the Pd–Tl pair (neutral atoms, isolated) (spin-polarized (unrestricted), lowest state found) was studied in scalar-relativistic r2SCAN, where its N↑ − N↓ at 0.4 Å separation equals 1, its N↑ − N↓ at 0.45 Å separation equals 1, its N↑ − N↓ at 0.6 Å separation equals 1, its N↑ − N↓ at 0.7 Å separation equals 1, its N↑ − N↓ at 0.8 Å separation equals 1 and its N↑ − N↓ at 0.9 Å separation equals 1. the aqueous cleavage of the Si-N bond of Si(NH2)3-N(SiH3)2 (a cluster model of silicon nitride) by water (3 further explicit waters, in pure water, associative path) was studied in LC-ωPBE-D3(BJ)/SMD//B3LYP-D4 (remark: this method missed its lab check; probably overstates the barrier, as another protonated group would leave first; ωB97M-V's Si-N barriers are far below those from measured etch rates), where its largest free energy barrier at 25 °C measured from the reactants or any preceding on- or off-pathway minimum equals 96.4 kJ/mol and its log₁₀(k_TST/s⁻¹) per bond (pure H₂O, 25 °C) equals -4.1. Within ωB97M-V//PBE0-D3(BJ), the gas-phase reaction [NbMe5]2 → 2 NbMe5 (remark: not checked against measurements; the dimer is a loose pair) is found to have a heat of dissociation at 298 K of 12.9 kJ/mol, a free energy change ΔG for the reaction at 298 K, 1 bar of -33 kJ/mol, a free energy change ΔG for the reaction at 500 K, 1 bar of -69 kJ/mol and a free energy change ΔG for the reaction at 700 K, 1 bar of -104 kJ/mol. Within B2GP-PLYP-D3(BJ)//ωB97X-D3(BJ), the gas-phase dissociative electron attachment e⁻ + Ni(MeCp) → Ni + MeCp⁻ (remark: not checked against measurements) is found to have a thermochemical onset at 0 K of 1.10 eV. Hf_Ge at the (111) extrinsic stacking fault in cubic Ge [Fd-3m, #227] (charge state 0) was studied in r2SCAN (VASP), where its Bader charge of Hf at the site nearest the fault plane equals 1.5 e, its distance from Hf on the site closest to the fault plane to its nearest Ge neighbor equals 2.604 Å, its off-center displacement of Hf at the site closest to the fault plane equals 0.08 Å, its Bader charge of Hf far from the fault equals 1.5 e, its smallest hafnium–germanium separation well away from the fault equals 2.604 Å and its off-site shift Δr(Hf) at a site remote from the fault equals 0.00 Å. Within r2SCAN ΔSCF on r2SCAN+rVV10 geometries, a C atom (in C11H24N3Zr, which has no bond to the surface; bonded to H, 2 C and Zr; one of 5 alike) of reacted ZrCp(NMe2)3 (turned into C11H24N3Zr (with H from the slab, with no bond to the surface)) on Ru(0001) with 1 ML of H in fcc sites (coverage 0.99 × 10¹⁴ cm⁻²) (remark: not checked against measurements; other products may be lower; the hole is probably overscreened in this small cell; a charge-transfer final state, so the main line may lie higher) is found to have a core-level C 1s binding-energy shift (relative to C bonded to H, 2 C and Zr in gaseous ZrCp(NMe2)3, after adding the adsorbate-free surface's work function) of 0.83 eV and a final-state (screening) part of the C 1s shift (relative to C bonded to H, 2 C and Zr in gaseous ZrCp(NMe2)3, after adding the adsorbate-free surface's work function) of -1.48 eV. Within HSE06 on r2SCAN geometries, Ir_i in amorphous Si3N4 (charge state q = 0, lowest-energy site per supercell, averaged over supercells) (remark: not checked against measurements; a learned potential made the glass; the guest binds to a flaw of the glass in some cells; the glass settled further in some cells) is found to have a solution energy (atomic Ir reference) of -4.29 eV. Within r2SCAN on r2SCAN+rVV10 geometries, a C atom (in CH3N; bonded to 3 H and N) of the adsorbed product of the step NMe2* → NMe* + CH3* (earlier: NMe2 is adsorbed alone) on clean Mo(110) (coverage 0.89 × 10¹⁴ cm⁻²) (remark: the product may have lower forms) is found to have a C Bader charge (ground state) of 0.36 e, a Bader charge of C with the core hole (hole charge included) of -0.77 e and a core-hole-induced increase in the adsorbate's Bader electron count (overestimates CT) of 0.54. gaseous Ti(C5Me5)⁻ (triplet, anion of: (pentamethylcyclopentadienyl)titanium) was studied in ωB97X-D3(BJ) (remark: a ground state's spin is unsure), where its q_Hirshfeld(Ti) equals -0.46 e, its Hirshfeld charge on the pentamethylcyclopentadienyl ligand equals -0.54 e, its spin population (Hirshfeld) of the titanium atom equals 1.92 and its Hirshfeld spin population on the pentamethylcyclopentadienyl ligand equals 0.09. A Zn atom (bonded to 4 O; 3.95 Å from the defect) at an O vacancy holding two H (charge 0; as two H on metals; the missing O was bonded to 2 In, 1 Ga and 1 Zn; nearest metals In at 2.1 Å, Zn at 2.2 Å, Ga at 2.3 Å, In at 2.6 Å and Zn at 3.0 Å) in amorphous InGaZnO4 (a-InGaZnO4) was studied in HSE06 on r2SCAN geometries (remark: such values missed their lab check; a learned potential made the glass), where its C_Q(⁶⁷Zn) equals 22.9 MHz. Within CCSD(T)//ωB97X-D3(BJ), the gas-phase dissociative ionization e⁻ + SO(OH)2 → SO2(OH)⁺ + H + 2 e⁻ (parent molecule: sulfurous acid) (remark: not checked against measurements) is found to have a thermochemical onset at 0 K of 13.24 eV. The band of the antisymmetric Hf-O stretch of O bonded to three Hf (mixed with the bend of OH bonded to three Hf; skeletal bend at Hf bonded to three Cl and three O; the 2nd highest in wavenumber of 3 such; one mode per cell) at the reacting site after the step O-H* + HfCl4 → O-HfCl3* + HCl on (001) facet of monoclinic HfO2 hydroxylated to 7.6 bridging OH sites per nm² (cell covering 1.1 square nanometres) was studied in rev-vdW-DF2 (remark: not checked against measurements; the product may have lower forms; less sure, as it couples to atoms that were held), where its per-cell infrared absorption intensity for light polarized normal to the surface equals 2.4 km/mol. a free-standing (110) film of 8 cation layers cut from monoclinic (P21/c) ZrO2 (with 1 × (O added as a peroxide) on each face per 39 Å² cell) was studied in HSE06 on r2SCAN+rVV10 geometries (remark: not checked against measurements), where its surface energy (mean of both faces, relative to the crystal and free O2 at 0 K) equals 1.53 J m-2, its energy above the monoclinic bulk (space group P21/c), with O2 referenced to the free molecule at 0 K equals 459.9 meV per cation, its oxygen adsorption energy E_ads per adatom in the peroxo configuration, with respect to the clean film and O2 (exothermic if negative) equals 0.382 eV, its absolute electrostatic potential energy difference between the vacuum regions on either side of the slab equals 0.00 eV and its Δ(E_vac − E_VBM) relative to the bare film (bulk VBM, mean of the two faces) equals 0.51 eV. Within HSE06 on r2SCAN geometries, an O atom (bonded to 3 In and 1 Ga at 1.95 to 2.40 Å) in In-Ga-O in the amorphous phase (In:Ga at. ratio 2:1) (melt-quench model no. 1, without defects) (remark: such values missed their lab check; a learned potential made the glass; the sign means little, as η is near 1) is found to have a C_Q (e²qQ/h) of ¹⁷O of -2.88 MHz. Cl_ad on free-standing ML 2H-WS2 was studied in r2SCAN+rVV10, where its stable charge state at midgap Fermi level equals 0.00 e. Within r2SCAN, an In atom (neighbours O at 2.05, 2.13, 2.13, 2.13 and 2.20 Å; nearest metal In at 3.24 Å; 4.84 Å from the defect) at an O vacancy (charge +1; the missing O was bonded to 3 In and 1 Zn; nearest metals In at 1.8 Å, In at 2.2 Å, Zn at 2.2 Å, In at 2.8 Å and In at 3.6 Å) in In-Zn-O in the amorphous phase (In:Zn at. ratio 2:1) (remark: a learned potential made the glass; it may ionize in a larger cell; this form is never the stable one in HSE06) is found to have a spin-up minus spin-down s-electron count in the atomic PAW sphere of 0.003 electrons, an on-site p spin magnetisation within the PAW radius of 0.002 electrons and a l = 2 spin population in the atom's PAW augmentation sphere of 0.001 electrons. A C atom (in C7H5CoO2; bonded to H, 2 C and Co; one of 5 alike) of reacted CoCp(CO)2 (inserted into a surface Si-Si bond) on Si(100)-(2×1), with one F on each dimer atom (coverage 0.85 per nm²) was studied in r2SCAN on r2SCAN+rVV10 geometries (remark: other products may be lower), where its C Bader charge (ground state) equals -0.09 e, its Bader charge of C with the core hole (hole charge included) equals -1.22 e, its core-hole-induced increase in the adsorbate's Bader electron count (overestimates CT) equals 0.23 and its highest minus lowest initial-state C 1s core-level shift (CLS) among like atoms equals 0.14 eV. Within PBEsol on r2SCAN geometries, Sc on Pt's site at the coherent twin boundary on (111) in Pt [Fm-3m] (remark: not checked against measurements) is found to have a segregation energy at the site closest to the fault plane (negative = bound) of -0.015 eV and a ΔE_seg (most favorable site near the fault, negative = segregation favored) of -0.087 eV. Within rev-vdW-DF2, Al(CH3)2Cl adsorbed on Al-terminated γ-TiAl(110) precovered with 8.8 Cl per nm² (1.37 nm² of surface per periodic cell) (remark: this method missed its lab check on clean surfaces; the surface itself rearranges; the layer rearranges into a lower form than its reference; an adsorbed state may be short-lived; the search may have missed a lower arrangement of the layer; may include a further rebuilding of the surface; the layer is metastable; it binds differently on the clean surface) is found to have a change in adsorbate binding energy from the clean surface (positive = weakened, negative = strengthened) of 0.94 eV. layered hexagonal (held flat) AlN with Mg on 4.17% of the cation sites and Si on 4.17% of the cation sites (stress-free, one quasi-random Al44Mg2Si2N48 cell) was studied in LDA (remark: the same calculation in HSE06 missed its lab check), where its calculated VBM–CBM gap (counting any defect levels) equals 3.34 eV. Within r2SCAN ΔSCF on r2SCAN+rVV10 geometries, a C atom (in C8H19HfN2; bonded to 2 H, N and C; one of 3 alike) of the adsorbed product of the step O-Hf(NEt2)3* → O-Hf(NEt2)(NEtCHMe)* + HNEt2 (earlier: Hf(NEt2)4 binds at O-H and loses NEt2 as HNEt2) on α-cristobalite SiO2(101) with 4.9 single silanols per nm² (coverage 0.61 per nm²) (remark: not checked against measurements; the product may have lower forms) is found to have a core-level C 1s binding-energy shift (relative to C bonded to 2 H, N and C in gaseous Hf(NEt2)4) of 0.00 eV, an initial-state part of the C 1s shift (relative to C bonded to 2 H, N and C in gaseous Hf(NEt2)4) of 0.36 eV and a final-state (screening) part of the C 1s shift (relative to C bonded to 2 H, N and C in gaseous Hf(NEt2)4) of -0.36 eV. Within RPBE//rev-vdW-DF2, the reaction NiO(acac)* → Ni(acac)* + O* on Ni(111) (acac: acetylacetonate) (remark: the top lies below the separated reactants or products) is found to have an activation energy from the adsorbed reactant of -0.02 eV. the gas-phase dissociative ionization e⁻ + CuCp(N2) → Cu(N2) + Cp⁺ + 2 e⁻ was studied in ωB97M-V//ωB97X-D3(BJ) (remark: not checked against measurements; a ligand is only loosely held, with no true bond), where its thermochemical onset at 0 K equals 11.63 eV. cubic MgO [Fm-3m, #225] ((001)[110] shear loading, all other σ_ij = 0) was studied in PBEsol (remark: the same calculation in r2SCAN missed its lab check), where its theoretical shear strength at the first true-stress peak equals 23.2 GPa. Within r2SCAN+rVV10, one yttrium atom on free-standing monolayer 1H-WS2 with one tungsten vacancy (remark: not checked against measurements; leaving the opening costs more) is found to have a penetration barrier through the sheet from the most stable site of 3.69 eV. Palladium at the aluminum position (PdAl) in wurtzite AlN (neutral charge state, spin moment 3 μ_B, defect density 1×10²⁰ cm⁻³) was studied in HSE06 (partly with r2SCAN force constants) + T-matrix and Boltzmann transport (remark: the same calculation in r2SCAN missed its lab check; leaves out scattering by the defect's spin or reorientation), where its mean defect-induced phonon scattering rate at 2 THz equals 3.2 ns⁻¹, its mean defect-induced phonon scattering rate at 3 THz equals 150 ns⁻¹, its mean defect-induced phonon scattering rate at 4 THz equals 240 ns⁻¹, its mean defect-induced phonon scattering rate at 6 THz equals 58 ns⁻¹, its mean defect-induced phonon scattering rate at 8 THz equals 80 ns⁻¹ and its mean defect-induced phonon scattering rate at 12 THz equals 100 ns⁻¹. Within CCSD(T)//PBE0-D3(BJ), the gas-phase reaction ZnMe(OCH2CF3) → ZnMe + OCH2CF3 (remark: not checked against measurements) is found to have a bond dissociation enthalpy, ΔH_298 of 410.1 kJ/mol. Within r2SCAN+rVV10, initially bare wurtzite ZnO(10-10) with 3.0 O/nm² each replaced by 2 Br (simulation cell with a 1.34 nm² cross-section parallel to the surface) (remark: a rebuilt layer, which a real surface needn't reach) is found to have a change in the vacuum level from the unmodified surface, with potentials aligned deep in the slab of 0.61 eV. Within rev-vdW-DF2, subsurface interstitial N under the Si-terminated ZrSi2(021) surface (axes c < a < b, 1.6 N atoms/nm², most stable site up to 2.58 Å deep) (remark: this method missed its lab check on pure metals; a host atom moved far off its site) is found to have an absorption energy of N relative to NH3(g) − 3/2 H2(g) (negative = exothermic) of 0.78 eV and a relative energy vs. surface N of 1.09 eV. An In atom (bonded to 5 O; 3.54 Å from the defect) at interstitial H (charge -1; as H on metal; nearest metals Ga at 1.6 Å, In at 2.2 Å, Zn at 3.2 Å, Zn at 3.3 Å and Zn at 3.3 Å) in amorphous mixed oxide of indium, gallium and zinc in the atomic proportions 3:1:2 was studied in LAK on r2SCAN geometries (remark: such values missed their lab check, which had only other elements; a learned potential made the glass; usually not the lowest form at this charge; the sign means little, as η is near 1), where its quadrupole coupling constant C_Q of ¹¹⁵In equals -194 MHz. Within DLPNO-CCSD(T)/CBS//B3LYP-D4 plus ωB97M-V/SMD solvation, the aqueous reaction Si(OH)2F-NHSiH3 + OH⁻ (Si–N scission, SiN_x cluster model) (associative pathway, 3 additional explicit waters, etchant concentration 1 mol/L) (remark: this method missed its lab check; the change with temperature is unreliable; ωB97M-V's Si-N barriers are far below those from measured etch rates) is found to have a log10 of the Eyring rate constant per bond (s⁻¹) at 80 °C and 1 M etchant of 4.6. The bound vacancy–bromine pair in cubic W [Im-3m, #229] (bromine uptake from HBr with H2 evolution, at a site bordered by 14 W, counting the cost of creating the vacancy) was studied in PBEsol on rescaled r2SCAN geometries (remark: not checked against measurements), where its solution energy E_sol excluding zero-point energy equals 4.54 eV and its dissolution energy with r2SCAN zero-point correction equals 4.52 eV.